Simulation summary

Compound & Symmetry & System & Theory & Remark & Result \\
\hline
sapphire (Al2O3) & - & Ta(Al) center, charge +1, spin 1/2, about C1 symmetry, nucleus: O with 3 Al at 1.85 to 1.99 Å and 1 Ta at 2.01 Å, 2.01 Å from the atom with the most spin & r2SCAN on HSE06 geometries & - & quadrupole coupling eQVzz/h of ¹⁷O 2.56 MHz; net spin on the atom (in its Voronoi cell) 0.070 electrons \\
perovskite (BaTiO3)_8 cell with 1 H inserted interstitially and Ga occupying 1 of the Ti positions & - & lowest arrangement found, stress-free, space group P1, pseudocubic axes a ≤ b ≤ c & GGA-PBEsol & not checked against measurements; the cell is polar, so this may be a frozen ferroelectric's response; includes local shifts around the defects & ionic polarization from formal charges 17.8 μC/cm² \\
TaC & Fm-3m & in tension along [110], other stresses relaxed & r²SCAN & - & transverse strain (perpendicular to the load and to [001], at 1% tensile strain) -0.4 %; transverse strain (perpendicular to the load and to [001], at 2.5% tensile strain) -0.9 %; transverse strain (perpendicular to the load and to [001], at 5% tensile strain) -1.7 %; transverse strain (perpendicular to the load and to [001], at 7.5% tensile strain) -2.4 % \\
the aqueous conversion of [La(H2PO4)2(H2O)7]⁺ (tricapped trigonal prismatic, singlet, ligand bound by 2 phosphoryl O, protonated at phosphoryl O ×4) to [La(H2PO4)2(H2O)6]⁺ (square antiprismatic, singlet, ligand bound by 2 phosphoryl O, protonated at phosphoryl O ×4) & - & balanced by liquid water; ligand, in any protonation state: phosphate & PBE0-D3(BJ)/SMD//B3LYP-D4 with no outer waters & not checked against measurements & standard Gibbs energy change at 25 °C -11.0 kJ/mol \\
reaction Pt(CH3)2(CO)2* → Pt(CH2)(CH3)(CO)2* + H* on Si-terminated PtSi(011) (axes b < a < c) precovered with 17.7 Pt per nm² & - & 1.58 nm² cell & rev-vdW-DF2 & this method missed its lab check on clean surfaces' barriers; the surface itself rearranges; only an estimate, as no saddle converged & energy of the transition state relative to the gas-phase reactant -1.97 eV \\
reaction (Cp)* → cyclo[CCHCHCHCH]* + H* on Ni-terminated δ-Ni2Si(100) (axes b < a < c) precovered with 15.3 Si per nm² & - & 1.05 nm² cell & RPBE//rev-vdW-DF2 & the barrier may be too high, as the path starts above the reactants' lowest state & reverse activation barrier from the separately adsorbed products 1.47 eV; energy of the transition state less that on the clean surface, both relative to the gas 0.86 eV \\
RuTi & Pm-3m, #221 & vacancy-mediated zinc diffusion, on Ti's site, paired with a vacancy of Ti & r²SCAN & this method missed its lab check; may not be converged with the cell's size; an upper bound & activation energy of diffusion at a fixed vacancy concentration 2.93 eV \\
amorphous In-Ga oxide (In:Ga = 1:5) & - & O atom (bonded to 1 In and 2 Ga; 2.43 Å from the defect) at interstitial H (charge -1; as a hydroxyl; nearest metals Ga at 2.3 Å, Ga at 2.5 Å, Ga at 2.6 Å, Ga at 2.7 Å and Ga at 2.9 Å) & r²SCAN & such values missed their lab check; a learned potential made the glass; metals trap two of the electrons, and in HSE06 such forms are almost never as stable as charge +1; includes a lasting rearrangement of the glass & quadrupole coupling C_Q of ¹⁷O 4.70 MHz; field-gradient asymmetry η 0.60 \\
Q³ α-cristobalite SiO2(101) surface (4.9 SiOH nm⁻²) & - & band of the Hf-Cl stretch of Cl bonded to Hf (one mode per cell) at the reacting site before the step O-HfCl2(OH)* + H2O → O-HfCl(OH)2* + HCl (earlier: HfCl4 binds at O-H and loses Cl as HCl, then H2O replaces the grafted group's Cl with OH, releasing HCl), 1.6 nm² cell & GGA-PBEsol & not checked against measurements; less sure, as it couples to atoms that were held & infrared intensity (per cell, field normal to the surface) 43 km/mol \\
Mo & Im-3m, #229 & ordered alloy formed by replacing 1 out of every 16 Mo atoms with Ta, neutral Mo15Ta cell of symmetry Pm-3m, in tension along [100], other stresses relaxed & RPBE & - & true tensile stress (at 1% tensile strain) 3.55 GPa; true tensile stress (at 2.5% tensile strain) 8.39 GPa; true tensile stress (at 5% tensile strain) 15.6 GPa; true tensile stress (at 7.5% tensile strain) 21.5 GPa; true tensile stress (at 10% tensile strain) 25.5 GPa; true tensile stress (at 12.5% tensile strain) 27.1 GPa \\
bare (110)-oriented tantalum surface & - & C atom (in CH3; bonded to 3 H, and to 3 Ta of the surface; one of 2 alike) of reacted InMe3 (split into CH3In (on Ta) and 2 × CH3 (on Ta)), coverage 0.81 per nm² & r2SCAN ΔSCF on r2SCAN+rVV10 geometries & not checked against measurements; other products may be lower & core-level C 1s binding-energy shift (relative to C bonded to 3 H and In in gaseous InMe3, after adding the adsorbate-free surface's work function) -0.33 eV; initial-state part of the C 1s shift (relative to C bonded to 3 H and In in gaseous InMe3, after adding the adsorbate-free surface's work function) 2.37 eV; final-state (screening) part of the C 1s shift (relative to C bonded to 3 H and In in gaseous InMe3, after adding the adsorbate-free surface's work function) -2.70 eV \\
AlCl2_ads → AlCl_ads + Cl_ads on aluminum-terminated Ni2Al3(10-11) & - & - & optB88-vdW//rev-vdW-DF2 & the same calculation in rev-vdW-DF2 missed its lab check & activation barrier from the adsorbed reactant 0.20 eV \\
In-doped ZnSe (F-43m, 6.25% of Zn sites substituted, 1.4×10²¹ cm⁻³) & - & periodic array of neutral dopants, at the undoped r2SCAN lattice, no spin-orbit coupling & r²SCAN & not checked against measurements; its carriers are neither clearly free nor bound & theoretical change in the band gap on doping (between the host-like band edges) -0.214 eV \\
(0001) surface of β-Si3N4 with 6.0 NH2 nm⁻² and 6.0 NH nm⁻² & - & etch step (*N)2(*NH)Si(NH2) + HCl(g) → (*N)2(*NH)SiCl + NH3(g) (HCl replacing NH2), 1.50 nm² cell & transition-state theory on RPBE//r2SCAN+rVV10 & r2SCAN+rVV10 missed its lab check on barriers; a higher saddle may lie on the way; the saddle covers only a later part of the step & log10 of the rate of crossing the barrier in s⁻¹ (from the gas at 1 Torr, per free site, 250 °C) -12.2; log10 of the rate of crossing the barrier in s⁻¹ (from the gas at 1 Torr, per free site, 600 °C) -6.2 \\
Br-terminated Si(100)-(2×1) (one Br per dimer atom) & - & C atom (in CH3AlCl; bonded to 3 H and Al) of reacted AlMe2Cl (split into CH3AlBrCl (with Br from the slab, with no bond to the surface) and CH3 (on Si)), coverage 0.85 per nm² & PBEsol ΔSCF on r2SCAN+rVV10 geometries & not checked against measurements; other products may be lower & core-level C 1s binding-energy shift (relative to C bonded to 3 H and Al in gaseous AlMe2Cl) -1.56 eV \\
wurtzite GaN & P6_3mc, #186 & Al(Ga)–Mn(Ga) pair, charge +1, spin 3/2, about C1 symmetry, nucleus: Ga with 4 N at 1.93 to 2.00 Å, 3.22 Å from the atom with the most spin & HSE & the isotropic part lacks core polarization & principal ⁶⁹Ga hyperfine value (smallest in size) 25.8 MHz; principal ⁶⁹Ga hyperfine value (middle in size) 26.2 MHz; principal ⁶⁹Ga hyperfine value (largest in size) 31.0 MHz \\
cubic InP & F-43m, #216 & N(P)–H(i) pair, charge +1, C3v symmetry, atom: the defect's H, with 1 N as neighbours & r²SCAN & - & on-site force constant (stiffest axis, with all other atoms held) 38.5 eV/Å²; on-site force constant (middle axis, with all other atoms held) 2.24 eV/Å²; on-site force constant (softest axis, with all other atoms held) 2.23 eV/Å²; harmonic zero-point energy with H less that with D 84 meV \\
tungsten volume diffusion in crystalline fcc iridium & - & - & RPBE & the same calculation in r2SCAN missed its lab check & activation energy including any defect formation 4.58 eV \\
polar o-phase (Pca21) Hf0.5Zr0.5O2 (111) layer between two grounded Ir (111) contacts & - & 6 cation planes thick, ordered alloy, fcc Ir strained to fit the film, abrupt single-domain model, polarization counted from cubic fluorite, with 1 O added for each outermost cation at its top interface, at the bottom electrode & LDA on r2SCAN+rVV10 geometries & the same calculation in r2SCAN+rVV10 missed its lab check; includes any change in the interface's bonding & change in the electron barrier on polarization switching (pointing away from the electrode minus toward it) -0.11 eV \\
monoclinic HfO2 & P21/c & Ca on Hf's site next to N on O's site, charge +1, spin 1, on the O site with 3 Hf at a mean 2.08 Å, about C1 symmetry, nucleus: Ca with 6 O at 2.14 to 2.43 Å and 1 N at 2.37 Å, part of the defect, 2.37 Å from the atom with the most spin & DD-PBE0 on HSE06 geometries & the isotropic part lacks core polarization & isotropic ⁴³Ca hyperfine coupling a 0.08 MHz; axial ⁴³Ca hyperfine coupling b (A∥ = a + 2b) -0.91 MHz \\
In-site-doped InSb (F-43m) with 2.3×10²⁰ Ge atoms per cm³ (1.56% of that sublattice) & - & periodic array of neutral dopants, at the undoped r2SCAN+rVV10 lattice, no spin-orbit coupling & r²SCAN & not checked against measurements; its carriers are neither clearly free nor bound & band velocity relative to the undoped band's (corrected for the array's band folding, conduction band, at the level that one electron per dopant would reach) 1.01; spectral weight kept by the unfolded band (conduction band, at the level that one electron per dopant would reach) 94 %; share of the band on Ge (conduction band, at the level that one electron per dopant would reach) 2.0 %; share of the band on the replaced atom before doping (conduction band, at the level that one electron per dopant would reach) 0.8 % \\
perovskite BaTiO3 with 1 Na for Ba and 1 Nb for Ti in 8 formula units & - & one quasi-random cell, stress-free, space group R3m, pseudocubic axes a ≤ b ≤ c, single domain at 0 K and fixed strain & DFT-LDA & the same calculation in r2SCAN+rVV10 missed its lab check; seems to include a switch that may be irreversible; the cell is polar, so this may be a frozen ferroelectric's response & permittivity between fields of ±1 MV/cm (along c) 250; polarization induced by 1 MV/cm (along c, in the stiffer sense) 5.72 μC/cm²; energy density stored at 1 MV/cm (along c, in the stiffer sense) 2.68 J/cm³; polarization induced by 1 MV/cm (along c, in the softer sense) 38.31 μC/cm²; energy density stored at 1 MV/cm (along c, in the softer sense) 7.25 J/cm³ \\
bare SnO2(110) in the rutile structure & - & band of the Sn-Cl stretch of Cl bonded to Sn (one mode per cell) at the reacting site after the step MoO2Cl2 → MoO2Cl* + Cl*, 1.3 nm² cell & GGA-PBEsol & the product may have lower forms & mean length of the stretching bonds 2.352 Å \\
wurtzite ZnO & - & As(O) center, net spin 1 μB at charge +2 and 2 μB at charge +1, in a metastable form at charge +2 & r²SCAN & one charge is never the lowest (negative U); one charge would lose its carrier to a band & mass-weighted displacement ΔQ between the charge states (+2/+1) 2.19 amu^½ Å; largest displacement of an atom between the charge states (+2/+1) 0.13 Å \\